formula	space group	case	measured	method	remark	E_vac − E_VBM [eV]
tetragonal LaSbTe	P4/nmm	(100) face, thickness t = 8.8 Å	-	PBE	-	4.43
rhombohedral ordered In0.5Ga0.5S0.5Se0.5	R3m	2D form, thickness 1 layer	-	r2SCAN+rVV10	doubtful	6.04
BaZn2As2	-	film with its surfaces parallel to the (101) planes, thickness t ≈ 8 Å (ordered-cell indices)	-	PBEsol	-	4.47
trigonal LuYO3	P3m1	(11-20) face, thickness t = 7.2 Å	-	BLYP	-	4.33
ottemannite tin sesquisulfide	-	(010) face, thickness t = 7.6 Å	Sn2S3 (Pnma): ionisation energy 4.66 eV (single crystal, 300 K, XPS)	PBEsol	-	5.81
bulk Janus 3R-MoSSe	-	2D form, N = 2 layers	-	optB86b-vdW	doubtful	4.67
ferroelectric orthorhombic zirconia	-	(010) face, thickness t = 5.1 Å	-	PBE	-	7.20
orthorhombic ordered Sc0.8In0.2N	Immm	(010) face, thickness t = 6.8 Å	-	r2SCAN	-	3.92
tetragonal ordered Hf0.5Zr0.5O2	P-421m	(001) face, thickness t = 12.9 Å	-	PBE	-	5.66
hexagonal boron nitride	P-6m2	2D form, N = 5 layers	-	rev-vdW-DF2	-	5.95
trigonal SnGeSi	P3m1	(11-20) face, slab thickness 8.3 Å, H-passivated	-	vdW-DF-cx	-	4.47
monoclinic ordered Hf0.5Ti0.5O2	P2/c	(001) face, thickness t = 7.6 Å	-	HSE06	-	7.03
monoclinic Cu3AlIn2O6	C2/m	(010) face, thickness t = 4.7 Å	-	PBEsol	-	4.28
cubic cesium iodide	Fm-3m	(110) face, thickness t = 8.1 Å	CsI (Pm-3m): ionisation energy 6.45 eV (photoelectric threshold)	HSE06@PBE	-	5.66
AlIn3Ga2Se6	-	sheet	-	HSE06	doubtful	6.34
orthorhombic In3P2As	Imm2	(010) face, thickness t = 12.8 Å	-	PBE	-	5.04